Calculated properties

crystal & space group & system & functional & remark & result & measured \\
\hline
ordered Al0.5In0.5GaO3 & Cm & - & HSE06@PBE & - & calculated band gap Eg 3.50 eV & - \\
AlAg & R-3m & (11-20)-oriented surface, 8.8 Å film & DFT (PBEsol) & - & D(E) averaged from about 0.2 eV below to about 0.2 eV above EF 0.422 states/eV per atom & - \\
TaTiS2 & Imm2 & (100)-oriented surface, 6.6 Å film & DFT (PBEsol) & doubtful: it includes the strain energy of another functional's geometry & surface energy γ 1.81 J m-2 & - \\
VSe2 & P-3m1 & under +1.5% of biaxial strain in the (0001) plane & hybrid DFT (HSE06) & - & maximum atom-resolved spin moment 1.444 μ_B & - \\
ordered Hf0.75Ti0.25Si2 & C222 & - & PET-OMat-S (machine-learned potential) & - & ΔEf -0.47 eV per atom & - \\
ScCuAsCl & R3m & - & PBE+D3(BJ) & - & cell volume per atom 22.0 Å³/atom & - \\
tetragonal zirconium oxide & - & (100)-oriented surface, 9.0 Å film & HSE06@PBE & - & calculated direct band gap 4.965 eV & ZrO2 (tetragonal, P42/nmc): smallest direct gap 5.87 eV (film, nanostructure, 5 nm layers in Al2O3 nanolaminate, Al2O3 absorption subtracted, optical transmission and reflection) \\
ordered Ge0.5Si0.5O2 & Cmmm & - & DFT (r2SCAN) & - & calculated band gap Eg 4.06 eV & - \\
chromium monophosphide & P63/mmc & (11-20)-oriented surface, 6.0 Å film & DFT (LDA) & doubtful & nearest-neighbor distance averaged over all atoms 2.192 Å; film thickness measured between the outermost atomic centers 4.746 Å; separation of the closest pair of atoms 2.147 Å & - \\
corundum-type titanium sesquioxide & R-3c & Zr on the Ti site, 6.25% Zr & GFN1-xTB (tight binding) & - & D(E) averaged from about 0.4 eV below to about 0.4 eV above EF 1.396 states/eV per atom & - \\
Sc2In & P63/mmc & (10-10) surface, 4.3 Å film & DFT (PBEsol) & - & nearest-neighbor distance averaged over all atoms 2.918 Å; film thickness measured between the outermost atomic centers 3.076 Å; separation of the closest pair of atoms 2.828 Å & - \\
SiGe & R-3m & (11-20) surface, 3.9 Å film, hydrogen-capped & DFT (PBEsol) & - & electron affinity 2.93 eV & - \\
CrNaF4 & P2/m & - & HSEsol & - & calculated band gap Eg 4.81 eV & - \\
NiTiGe & Pnma & (100)-oriented surface, 12.3 Å film & TPSS & doubtful: it includes the strain energy of another functional's geometry & surface energy γ 2.51 J m-2 & - \\
zinc tin antimonide & R3m & (11-20)-oriented surface, 8.9 Å film & DFT (PBEsol) & - & surface energy γ 0.52 J m-2 & - \\
ZnMg2O3 & Immm & - & DFT (PBEsol) & - & a-axis length 2.996 Å; cell length b 4.229 Å; unit-cell parameter c 8.969 Å & - \\